outward migration of C at the γ-TiAl(110) surface with Al termination, indices of the four-atom cell, 1.5 C atoms/nm², from its most stable site up to 2.15 Å deep to that on the surface; r²SCAN+rVV10 + harmonic transition-state theory on rescaled rev-vdW-DF2 geometries and vibrations (remark: not checked against measurements; the slab may have a lower magnetic state); log₁₀(k/s⁻¹) at 200 °C: -12.3; log₁₀(k/s⁻¹) at 300 °C: -7.9; log₁₀(k/s⁻¹) at 400 °C: -4.7
near-surface F diffusion into the Si-terminated IrSi(011) slab, axis setting b < a < c, 1.3 F atoms nm⁻², from the most stable adsorption site to that in the 0–2.15 Å depth window; RPBE + harmonic transition-state theory on rescaled rev-vdW-DF2 geometries and vibrations (remark: not checked against measurements; the saddle leads to a state with a displaced host atom); log₁₀(k/s⁻¹) at 200 °C: -49.3; log₁₀(k/s⁻¹) at 300 °C: -38.6; log₁₀(k/s⁻¹) at 400 °C: -31.0
amorphous TiO2 network, reaction Ti-O + CH3OH → Ti-OCH3 + H-O of one molecule with one Ti-O bond, one bond chosen as representative, 1.97 Å long, coordination 6 O at the attacked Ti and 3 Ti at the leaving O, angles to the bond at that O 102° and 145°; transition-state theory on r²SCAN+rVV10 (remark: not checked against measurements; a learned potential made the glass; other bonds change too; may be several orders of magnitude too high; the search is unsure in glasses with a metal; includes the molecule's move from another atom, where it may react more easily; the attacked bond doesn't fully break; no tunnelling or back reaction); log₁₀ of the elementary-step rate constant in s⁻¹ once the molecule has reached the bond, at 25 °C: -16.2
F migration toward the Al-terminated (110) face of Al3Ti from below, F coverage 5.7 atoms/nm² (4 per cell), most weakly bound atom moving from its most stable subsurface site (depth ≤ 2.15 Å) to its most stable surface site, the rest staying adsorbed; r²SCAN+rVV10 + harmonic transition-state theory on rescaled rev-vdW-DF2 geometries and vibrations (remark: not checked against measurements; a lower route may have been missed); log₁₀(k/s⁻¹) at 200 °C: -0.5; log₁₀(k/s⁻¹) at 300 °C: 1.8; log₁₀(k/s⁻¹) at 400 °C: 3.4